CoCuO6Te (Pc, no. 7) was studied in r²SCAN+U, where its calculated least direct gap equals 0.88 eV and its calculated band gap with spin-orbit coupling equals 0.80 eV.
kambaldaite (NaNi4(CO3)3(OH)3·3H2O) was studied in hybrid DFT (HSE06), where its calculated least direct gap equals 5.39 eV.
Within hybrid DFT (HSE06), BaLa2S4 (Pnma, no. 62) is found to have a calculated least direct gap of 2.73 eV and a calculated band gap with spin-orbit coupling of 2.71 eV.
SrCaBiCmO6 (P-1, no. 2) was studied in hybrid DFT (HSE06), where its calculated least direct gap equals 2.76 eV.